r2SCAN+rVV10 gives a shorted capacitor of polar (Pca21) Hf0.5Zr0.5O2 (001) between W(110) electrodes (8 cation planes thick, ordered alloy, bcc W strained to fit the film, abrupt single-domain model, polarization counted from cubic fluorite, with 1/6 O added for each outermost cation at its top interface, polarized away from the top interface, at the interface that the polarization points away from) (remark: not checked against measurements) an O(film)–W(electrode) contacts per unit interface area of 20.2 per nm², a closest O(film)···W(electrode) contact of 1.95 Å, a mean interfacial bond length between film O and electrode W of 2.16 Å, a Hf(film)–W(electrode) contacts per unit interface area of 12.6 per nm², a closest Hf(film)···W(electrode) contact of 2.90 Å and a mean interfacial bond length between film Hf and electrode W of 3.50 Å.
r2SCAN+rVV10 gives a shorted capacitor of polar (Pca21) HfO2 (001) between W(110) electrodes (8 cation planes thick, bcc W strained to fit the film, abrupt single-domain model, polarization counted from cubic fluorite, at the interface that the polarization points away from) (remark: not checked against measurements) an O(film)–W(electrode) contacts per unit interface area of 19.1 per nm², a closest O(film)···W(electrode) contact of 2.06 Å, a mean interfacial bond length between film O and electrode W of 2.18 Å, a Hf(film)–W(electrode) contacts per unit interface area of 28.0 per nm², a closest Hf(film)···W(electrode) contact of 2.92 Å and a mean interfacial bond length between film Hf and electrode W of 3.43 Å.